{"formula": "Fe3(HPO4)2(OH)5·2H2O", "sg": "P1, triclinic", "xc": "r2SCAN+U+rVV10", "volume [Å³/atom]": 8.5}
{"formula": "CsGaF3", "sg": "Fm-3m, cubic", "xc": "r2SCAN+rVV10", "volume [Å³/atom]": 17.5}
{"formula": "Sr2FeO2(BO3)", "sg": "Pnma, orthorhombic", "xc": "r2SCAN", "volume [Å³/atom]": 12.0}
{"formula": "Na5Mn4O10", "sg": "P1, triclinic", "xc": "r2SCAN+U", "volume [Å³/atom]": 10.5}
{"formula": "KB5O6(OH)4·2H2O", "sg": "Aea2, orthorhombic", "xc": "r2SCAN+rVV10", "volume [Å³/atom]": 10.3}
{"formula": "CeNiSi2", "sg": "Cmcm, orthorhombic", "xc": "PBE", "volume [Å³/atom]": 17.0}
{"formula": "Ba2CuSbTe", "sg": "P6_3/mmc, hexagonal", "xc": "r2SCAN", "volume [Å³/atom]": 34.7}
{"formula": "Hf5Zr4C", "sg": "P-3m1, trigonal", "xc": "r2SCAN", "volume [Å³/atom]": 21.1}